Simulation summary

With HISS, we obtain for the (100) surface of InTaO4 (Cmmm) (6.8 Å film) an ionization potential of 9.1 eV.

With HSE06, we obtain for the (110) surface of Sr2Nb2O7 (C2/m) (16.9 Å film) an ionization potential of 7.2 eV.

Calculations on the (001) surface of ThPo2Br2 (C2/m) (13.5 Å film) with HSE06 yield an ionization potential of 5.1 eV.

Calculations on a 2D sheet of bismuth sulfobromide (#11) (N = 3 layers) with TASK yield an ionization potential of 6.9 eV.

With HSEsol, we obtain for a Bi atom occupying a Re lattice site in a sheet of ReOF₂ (on 1 of 8 sublattice sites) an ionization potential of 7.3 eV.

With r2SCAN, we obtain for the (100) facet of zinc tantalate (#44) (d_slab = 5.6 Å) an ionization potential of 7.1 eV.

Calculations on a 2D sheet of TeAsI (#11) (N = 3 layers) with r²SCAN+D3(BJ) yield an ionization potential of 5.6 eV.

With r2SCAN, we obtain for the (010) surface of Bi2O3 (Pbcn) (7.8 Å film) an ionization potential of 5.0 eV.